DFT results

compound & space group & case & functional & result \\
\hline
Al$_4$NAs$_3$ & C2 & neutral Al monovacancy (VAl) (next to 4 As), 48-atom cell & PBEsol & density of states within about 0.4 eV of the Fermi level 0.157 states/eV per atom \\
HfNb$_{11}$ & C2/m & - & r2SCAN & density of states within about 0.4 eV of the Fermi level 1.366 states/eV per atom \\
Pt$_2$B & P6$_3$/mmc & - & AM05 & density of states within about 0.4 eV of the Fermi level 0.497 states/eV per atom \\
La$_5$Ru$_2$Zn & Fmmm & Ba incorporated on the La sublattice (BaLa) (3-fold site), 1 in 20 & PBEsol & density of states within about 0.4 eV of the Fermi level 0.940 states/eV per atom \\
Sr2PdZn & R3m & neutral Pd-on-Zn antisite, 28-atom cell & r2SCAN & density of states within about 0.4 eV of the Fermi level 0.584 states/eV per atom \\
Mg$_4$Co & I4/m & Cd incorporated on the Mg sublattice (CdMg), 1 in 20 & vdW-DF-C09 & density of states within about 0.4 eV of the Fermi level 0.562 states/eV per atom \\
diniobium carbide (Nb$_2$C) & P$\bar{3}$m1 & Sb incorporated on the Nb sublattice (SbNb), 1 in 18 & r2SCAN & density of states within about 0.4 eV of the Fermi level 0.355 states/eV per atom \\
Ir$_2$Rh$_7$ & P$\bar{3}$1m & - & r2SCAN & density of states within about 0.4 eV of the Fermi level 1.223 states/eV per atom \\
Ti2Ta5 & I4/mmm & neutral Ta vacancy (next to 8 Ta), 35-atom cell & r2SCAN & density of states within about 0.4 eV of the Fermi level 1.345 states/eV per atom \\
HfTa$_4$VC$_4$ & P2/m & S incorporated on the C sublattice (S$_{C}$) (next to 2 Hf, 3 Ta and 1 V), 1 in 16 & r2SCAN & density of states within about 0.4 eV of the Fermi level 0.358 states/eV per atom \\
Ca$_2$AgIn$_8$ & P4/mmm & - & HSEsol & density of states within about 0.4 eV of the Fermi level 0.366 states/eV per atom \\
Au$_4$InBiSb$_2$ & I4/mmm & Pb incorporated on the Bi sublattice (PbBi), 1 in 4 & GAM & density of states within about 0.4 eV of the Fermi level 0.461 states/eV per atom \\
FeIr$_4$Al$_3$ & P4/mmm & neutral Al monovacancy (VAl) (site 2 of 3), 32-atom cell & r²SCAN+rVV10 & density of states within about 0.4 eV of the Fermi level 0.164 states/eV per atom; spin polarisation near the Fermi level 30.81 %; net spin moment of the cell 17.69 μB; largest spin moment on one atom 3.463 μB \\
Sc$_3$Ti$_3$FeBiSb & P$\bar{6}$ & - & PBEsol & density of states within about 0.4 eV of the Fermi level 1.097 states/eV per atom; spin polarisation near the Fermi level 4.64 %; largest spin moment on one atom 0.904 μB; magnetocrystalline anisotropy (positive for an easy axis) -0.023 meV/atom; magnetocrystalline anisotropy per volume (positive for an easy axis) -0.185 MJ/m³; orbital moment of the most magnetic element 0.022 μB \\
Nb$_2$W$_4$C$_3$N$_3$ & P3m1 & - & LDA & density of states within about 0.4 eV of the Fermi level 0.280 states/eV per atom \\
LiZrAu$_4$ & F$\bar{4}$3m & - & r2SCAN & density of states within about 0.4 eV of the Fermi level 0.583 states/eV per atom \\